Compound, System, Functional, Remark, Result
Ga-Zn-O in the amorphous phase (Ga:Zn at. ratio 1:1), "O atom (bonded to 2 Ga and 2 Zn at 1.89 to 2.28 Å) (the higher in coupling of 2 such), quenched sample no. 4, free of defects", r²SCAN with semicore states, such values missed their lab check; a learned potential made the glass, ¹⁷O C_Q 4.08 MHz
"lone V adatom on a suspended 1T-PtSe₂ sheet, one layer thick, with a single Pt vacancy", -, rev-vdW-DF2 on r²SCAN+rVV10 geometries, the same calculation in r2SCAN+rVV10 missed its lab check; the top is a crossing of two electronic states, "energy at the penetration transition state, referenced to the free atom -3.03 eV; E_TS for penetration vs. adatom on the pristine sheet 0.05 eV"
MgCp2 adsorbed on bare monoclinic HfO2(001), 0.95 intact molecules per nm², rev-vdW-DF2//r²SCAN+rVV10, "not checked against measurements; partly dissociated, with a bond stretched by over 18%; the surface is metastable, as it has a lower form; a bond of the surface opens", adsorption energy E_ads (negative = exothermic) -2.48 eV
single sulfur atom on a suspended single-layer 1H-WSe₂ membrane with one selenium atom missing from its upper side, saddle-point configuration for penetration, r²SCAN+rVV10, bonds of the sheet break open, harmonic frequency of the adsorbate's highest mode (frozen substrate) 413 cm⁻¹; frozen-sheet ν̃_harm of the 2nd highest guest mode 231 cm⁻¹